Simulation summary

## CaSc2O4 (space group Pnma)
r2SCAN results
mass density: 3.93 g cm⁻³
energy relative to the most stable decomposition products: -16 meV per atom
cohesive energy of the solid: 6.75 eV atom⁻¹
expt.: density 3.89 g/cm³

## Li2Pd3Au7 (space group Fmmm)
r2SCAN results
mass density: 14.69 g cm⁻³
energy relative to the most stable decomposition products: 28 meV per atom
cohesive energy of the solid: 3.56 eV atom⁻¹
N(EF): 0.30 per eV per atom